Calculated properties

Compound  Symmetry  Case  experiment  Method  E_vac − E_CBM [eV]
tetragonal chalcocite (dicopper sulfide)  -  (001)-oriented surface, 5.2 Å thick film  Cu2S (phase not stated): electron affinity 4.25 eV  PBEsol  3.58
BaClBr  P4/nmm, No. 129  (100)-oriented surface, 4.9 Å thick film  -  PBE  2.19
CsO₃Cl  Pmn2₁, No. 31  (100)-oriented surface, 6.6 Å thick film  -  HSE06@PBE  0.87
BeZnO₂  P3m1, No. 156  (112̄0)-oriented surface, 5.9 Å thick film  -  PBE  3.57
δ-gallium monoselenide  P6₃mc, No. 186  two-dimensional crystal, layer count 2  GaSe (phase not stated): electron affinity 3.35 eV  r2SCAN+D4  3.80
GeSiO4  Cmmm  (100) surface, 15.3 Å film  -  HSEsol  5.01
Zr₂SnPtSe₈  -  two-dimensional crystal  -  LDA  5.33
diamond cubic Si  Fd-3m  (001) surface, 9.5 Å film, hydrogen-capped  -  PBEsol  3.88